Calculated properties

When In2S2Br (C2/m) is calculated with r2SCAN, the density-of-states mass of the electrons is 0.37 mₑ, the electron mass in the lightest direction is 0.34 mₑ, the electron mass in the heaviest direction is 0.46 mₑ, the electrons' distance to the next band at their edge is 0.85 eV, the density-of-states mass of the holes is 3.05 mₑ and the hole mass in the lightest direction is 1.07 mₑ.

When Tl2CdZrS4 (C2/c) is calculated with r2SCAN, the density-of-states mass of the electrons is 1.22 mₑ, the electron mass in the lightest direction is 0.40 mₑ, the electron mass in the heaviest direction is 3.31 mₑ, the electrons' distance to the next band at their edge is 0.55 eV, the density-of-states mass of the holes is 0.44 mₑ and the hole mass in the lightest direction is 0.18 mₑ.

When antimony selenide iodide (P3m1) is calculated with r2SCAN+rVV10, the density-of-states mass of the electrons is 1.97 mₑ, the electron mass in the lightest direction is 0.88 mₑ, the electron mass in the heaviest direction is 1.32 mₑ, the electrons' distance to the next band at their edge is 0.57 eV, the density-of-states mass of the holes is 3.79 mₑ and the hole mass in the lightest direction is 0.58 mₑ.

When Ba4Sb2O (Cmcm) is calculated with r2SCAN, the density-of-states mass of the electrons is 0.30 mₑ, the electron mass in the lightest direction is 0.20 mₑ, the electron mass in the heaviest direction is 0.85 mₑ, the electrons' distance to the next band at their edge is 0.53 eV, the density-of-states mass of the holes is 1.05 mₑ and the hole mass in the lightest direction is 0.27 mₑ.